compound; system; functional; remark; energy of reaction per attached molecule starting from the unfunctionalised substrate and the gas (negative if downhill) [eV]; φ (uncoated substrate) [eV]
bare Cu(111); ordered monolayer of the carboxylic acid C7HF5O2 (R-COOH → RCOO* + ½ H2, R = pentafluorophenyl), 3.04 molecules per nm², 1 per cell; r²SCAN+rVV10 on rev-vdW-DF2 geometries; not checked against measurements; -1.28; 4.94